First-principles data

Nd3ZnO (neodymium zinc oxide) in Cmcm, No. 63
functional: r²SCAN+rVV10
bulk modulus: 69 GPa

Li2Ba2HfS5 in C2/m
functional: r²SCAN
bulk modulus: 46 GPa

InGe6Se8 in R-3
functional: r²SCAN+rVV10
bulk modulus: 29 GPa

CeFe2Si2 (cerium iron silicide) in I4/mmm, No. 139
functional: r²SCAN
bulk modulus: 116 GPa